DFT results

Compound  Symmetry  System  Method  Long-wavelength refractive index (IPA)  IPA birefringence Δn(0) in the static limit
CaB<sub>2</sub>C<sub>6</sub>  Fmm2  gap: HSE06, wavelength: 589, thickness: 500  r2SCAN with independent particles and HSE06's gap, at long wavelengths  3.04  1.509
Y<sub>2</sub>TiWO<sub>8</sub>  C2  gap: HSE06, wavelength: 589, thickness: 500  r2SCAN with independent particles and HSE06's gap, at long wavelengths  2.12  0.114